First-principles data

With r2SCAN, we obtain for Ba3Nb2TiO9 in No. 164 an elastic tensor component C33 of 315.1 GPa, an elastic tensor component C44 of 107.4 GPa, a Poisson's ratio νH in the Hill approximation of 0.256, a polycrystalline P-wave velocity of 7.011 km/s, a transverse wave speed cT in a polycrystalline solid of 4.017 km/s and a Debye temperature ΘD from the average sound velocity of 558.7 K.
Calculations on NbAuGa in No. 187 with r2SCAN yield an elastic tensor component C33 of 242.3 GPa, an elastic tensor component C44 of 81.75 GPa, a Γ-point frequency of the computational cell's topmost phonon branch of 229.6 cm-1, a Poisson's ratio νH in the Hill approximation of 0.329, a polycrystalline P-wave velocity of 4.694 km/s and a transverse wave speed cT in a polycrystalline solid of 2.369 km/s.
Calculations on MgTiCl6 in No. 148 with PBEsol yield an elastic tensor component C33 of 64.60 GPa, an elastic tensor component C44 of 25.09 GPa, a Poisson's ratio νH in the Hill approximation of 0.181, a polycrystalline P-wave velocity of 4.455 km/s, a transverse wave speed cT in a polycrystalline solid of 2.781 km/s and a Debye temperature ΘD from the average sound velocity of 325.2 K.
With r2SCAN, we obtain for Pt3Pd4 in No. 146 an elastic tensor component C33 of 312.0 GPa, an elastic tensor component C44 of 46.82 GPa, a Poisson's ratio νH in the Hill approximation of 0.394, a polycrystalline P-wave velocity of 4.262 km/s, a transverse wave speed cT in a polycrystalline solid of 1.783 km/s and a Debye temperature ΘD from the average sound velocity of 243.2 K.
Calculations on Ca2CoPtN in P4/mmm with PBEsol yield an elastic tensor component C33 of 367.6 GPa, an elastic tensor component C44 of 36.61 GPa, a Poisson's ratio νH in the Hill approximation of 0.292, a polycrystalline P-wave velocity of 4.850 km/s, a transverse wave speed cT in a polycrystalline solid of 2.628 km/s and a Debye temperature ΘD from the average sound velocity of 341.0 K.
With r2SCAN, we obtain for Ir7Ni2 in No. 162 an elastic tensor component C33 of 640.4 GPa, an elastic tensor component C44 of 162.8 GPa, a Poisson's ratio νH in the Hill approximation of 0.270, a polycrystalline P-wave velocity of 5.426 km/s, a transverse wave speed cT in a polycrystalline solid of 3.045 km/s and a Debye temperature ΘD from the average sound velocity of 423.4 K.
Calculations on NbNi6Ge6 in P6/mmm with r2SCAN yield an elastic tensor component C33 of 395.8 GPa, an elastic tensor component C44 of 78.81 GPa, a Poisson's ratio νH in the Hill approximation of 0.296, a polycrystalline P-wave velocity of 5.750 km/s, a transverse wave speed cT in a polycrystalline solid of 3.094 km/s and a Debye temperature ΘD from the average sound velocity of 437.8 K.
Calculations on NaScS2 in No. 194 with LDA yield an elastic tensor component C33 of 102.5 GPa, an elastic tensor component C44 of 25.24 GPa, a Poisson's ratio νH in the Hill approximation of 0.259, a polycrystalline P-wave velocity of 6.154 km/s, a transverse wave speed cT in a polycrystalline solid of 3.512 km/s and a Debye temperature ΘD from the average sound velocity of 434.2 K.
Calculations on Mg4LaGe3 in No. 123 with PBEsol (remark: doubtful) yield an elastic tensor component C33 of 93.28 GPa.
Calculations on SnHg2STe2 in P3m1 with PBEsol yield an elastic tensor component C33 of 44.05 GPa, an elastic tensor component C44 of 13.83 GPa, a Poisson's ratio νH in the Hill approximation of 0.343, a polycrystalline P-wave velocity of 2.661 km/s, a transverse wave speed cT in a polycrystalline solid of 1.301 km/s and a Debye temperature ΘD from the average sound velocity of 137.6 K.
With PBEsol, we obtain for VCr7 in No. 123 an elastic tensor component C33 of 518.6 GPa, an elastic tensor component C44 of 99.19 GPa, a Poisson's ratio νH in the Hill approximation of 0.298, a polycrystalline P-wave velocity of 7.627 km/s, a transverse wave speed cT in a polycrystalline solid of 4.093 km/s and a Debye temperature ΘD from the average sound velocity of 606.0 K.
Calculations on LiZr4TiGe4 in P4/m with PBEsol yield an elastic tensor component C33 of 210.1 GPa, an elastic tensor component C44 of 115.0 GPa, a Poisson's ratio νH in the Hill approximation of 0.219, a polycrystalline P-wave velocity of 5.983 km/s, a transverse wave speed cT in a polycrystalline solid of 3.587 km/s and a Debye temperature ΘD from the average sound velocity of 451.2 K.
With PBEsol, we obtain for ZrCuSi in No. 194 an elastic tensor component C33 of 145.4 GPa, an elastic tensor component C44 of 109.8 GPa, a Poisson's ratio νH in the Hill approximation of 0.278, a polycrystalline P-wave velocity of 6.223 km/s, a transverse wave speed cT in a polycrystalline solid of 3.450 km/s and a Debye temperature ΘD from the average sound velocity of 459.7 K.
Calculations on ordered YTe0.5S0.5 in No. 194 with PBEsol yield an elastic tensor component C33 of 140.5 GPa, an elastic tensor component C44 of 74.68 GPa, a Poisson's ratio νH in the Hill approximation of 0.262, a polycrystalline P-wave velocity of 5.019 km/s, a transverse wave speed cT in a polycrystalline solid of 2.850 km/s and a Debye temperature ΘD from the average sound velocity of 327.5 K.
Calculations on Ti2SnSe6 in P-31m (on the lattice of Hf2SnSe6) with r2SCAN+D3(BJ) yield an elastic tensor component C33 of 10.05 GPa, an elastic tensor component C44 of 5.75 GPa and a Poisson's ratio νH in the Hill approximation of 0.233.
With r2SCAN, we obtain for Pt5Cu in P-62m an elastic tensor component C33 of 338.2 GPa, an elastic tensor component C44 of 37.62 GPa, a Poisson's ratio νH in the Hill approximation of 0.391, a polycrystalline P-wave velocity of 4.094 km/s, a transverse wave speed cT in a polycrystalline solid of 1.733 km/s and a Debye temperature ΘD from the average sound velocity of 237.3 K.
Calculations on MgSb2O6 in P-31m with PBEsol yield an elastic tensor component C33 of 140.9 GPa, an elastic tensor component C44 of 52.70 GPa, a Poisson's ratio νH in the Hill approximation of 0.277, a polycrystalline P-wave velocity of 6.053 km/s, a transverse wave speed cT in a polycrystalline solid of 3.365 km/s and a Debye temperature ΘD from the average sound velocity of 490.8 K.
With HSE06, we obtain for RbAlAsH in No. 186 an elastic tensor component C33 of 52.88 GPa, an elastic tensor component C44 of 21.93 GPa, a Poisson's ratio νH in the Hill approximation of 0.227, a polycrystalline P-wave velocity of 4.527 km/s, a transverse wave speed cT in a polycrystalline solid of 2.691 km/s and a Debye temperature ΘD from the average sound velocity of 310.5 K.
Calculations on CsNaCd2P2 in No. 99 with PBEsol yield an elastic tensor component C33 of 30.44 GPa, an elastic tensor component C44 of 5.76 GPa, a Poisson's ratio νH in the Hill approximation of 0.295, a polycrystalline P-wave velocity of 3.030 km/s, a transverse wave speed cT in a polycrystalline solid of 1.635 km/s and a Debye temperature ΘD from the average sound velocity of 181.3 K.
Calculations on In2CN2O2 in No. 194 with r2SCAN yield an elastic tensor component C33 of 232.2 GPa, an elastic tensor component C44 of 11.12 GPa, a Poisson's ratio νH in the Hill approximation of 0.437, a polycrystalline P-wave velocity of 5.519 km/s, a transverse wave speed cT in a polycrystalline solid of 1.850 km/s and a Debye temperature ΘD from the average sound velocity of 269.8 K.
With r2SCAN, we obtain for MgZn3SSe3 in No. 156 an elastic tensor component C33 of 123.1 GPa, an elastic tensor component C44 of 20.16 GPa, a Poisson's ratio νH in the Hill approximation of 0.320, a polycrystalline P-wave velocity of 4.664 km/s, a transverse wave speed cT in a polycrystalline solid of 2.401 km/s and a Debye temperature ΘD from the average sound velocity of 282.9 K.
With r2SCAN, we obtain for Ba2MgZnN in No. 123 an elastic tensor component C33 of 95.14 GPa, an elastic tensor component C44 of 23.83 GPa, a Poisson's ratio νH in the Hill approximation of 0.252, a polycrystalline P-wave velocity of 3.880 km/s, a transverse wave speed cT in a polycrystalline solid of 2.234 km/s and a Debye temperature ΘD from the average sound velocity of 244.5 K.
With HSE06, we obtain for FeSn4 in P4/mcc an elastic tensor component C33 of 152.3 GPa, an elastic tensor component C44 of 36.59 GPa, a Poisson's ratio νH in the Hill approximation of 0.189, a polycrystalline P-wave velocity of 4.181 km/s, a transverse wave speed cT in a polycrystalline solid of 2.590 km/s and a Debye temperature ΘD from the average sound velocity of 302.3 K.
Calculations on La2Ni3MnSi4 in No. 115 (on the lattice of La2Ni3MnGe4) with r2SCAN yield an elastic tensor component C33 of 138.8 GPa, an elastic tensor component C44 of 74.30 GPa, a largest single-site spin moment (m_max) of 3.739 μB, a Poisson's ratio νH in the Hill approximation of 0.239, a polycrystalline P-wave velocity of 5.248 km/s and a transverse wave speed cT in a polycrystalline solid of 3.074 km/s.